Q: What does r²SCAN give for Ti3Co2Au3 (P-62m)?
A: The Ti spin moment magnitude (with SOC) is 0.37 μB, the Co spin moment magnitude (with SOC) is 0.84 μB and the total spin magnetic moment with spin-orbit coupling is 0.06 μB per formula unit.

Task: estimate the r²SCAN+U result for monoclinic Fe2CdTl3F9 (C2).
Answer: Fe spin moment magnitude (with SOC) 3.45 μB

Task: estimate the r²SCAN+rVV10 result for monoclinic VBeKTe3 (P21/m).
Answer: V spin moment magnitude (with SOC) 2.09 μB and total spin magnetic moment with spin-orbit coupling 2.02 μB per formula unit

Q: What does r²SCAN+U give for monoclinic Np3GdK4O12 (C2/m)?
A: The Gd spin moment magnitude (with SOC) is 6.81 μB and the total spin magnetic moment with spin-orbit coupling is 8.87 μB per formula unit.